Calculated properties

Crystal & Case & Method & Remark & Segregation energy from an interstitial site in bulk Ru (negative if bound) (most stable site) [eV] \\
\hline
O at the (11$\bar{2}$4)[1$\bar{1}$00] symmetric tilt grain boundary of hcp Ru & Γ = 1/0.65 atoms/nm² & GGA-PBEsol & the same calculation in r2SCAN missed its lab check & -2.09 \\